Simulation summary

When a Zn atom (bonded to 4 O at 1.89 to 2.06 Å) (the lower in coupling of 2 such) in a-InGaZnO4 (cooling rate 3 K/ps) (pristine, quenched model 4) is calculated with r²SCAN (remark: such values missed their lab check; a learned potential made the glass), the ⁶⁷Zn quadrupole coupling C_Q (eQV_zz/h) is -21.5 MHz and the quadrupolar asymmetry parameter η_Q is 0.65.